Calculated properties

optPBE-vdW predicts that the (001) surface of InSnSe3 (P-1) (7.2 Å film) has an ionization energy of 5.2 eV.
PBEsol gives a (100) slab of Na$_{2}$AgAsS$_{4}$ (I$\bar{4}$) (3.5 Å thick layer) an ionization energy of 6.0 eV.